When orthorhombic ZnSc2As [Amm2] is calculated with r²SCAN, the electrons per atom (filled shells, Sc 3d) is 2.0, the band centre from the Fermi level (filled shells, Sc 3d) is -1.72 eV, the electrons per atom (filled shells, Zn 3d) is 9.9, the band centre from the Fermi level (filled shells, Zn 3d) is -7.56 eV, the electrons per atom (filled shells, As 4s) is 1.6 and the band centre from the Fermi level (filled shells, As 4s) is -11.87 eV.
We ran r²SCAN on LaRhPtIn [P-6m2] and found that its states at the Fermi level is 0.50 per eV per atom.
We ran r²SCAN on tetragonal Zn2Pt2Sr [I4/mmm] and found that its reflectance (450 nm) is 58 %, its reflectance (550 nm) is 62 %, its reflectance (633 nm) is 61 % and its reflectance (650 nm) is 61 %.
When CaCo12B6 [R-3m] is calculated with r²SCAN, the plasma frequency is 2.64 eV, the rms Fermi velocity is 2.28 ×10⁵ m/s, the resistivity times mean free path is 20.3 ×10⁻¹⁶ Ω m², the lowest plasma frequency is 2.16 eV, the highest plasma frequency is 2.85 eV and the resistivity times mean free path along best axis is 18.4 ×10⁻¹⁶ Ω m².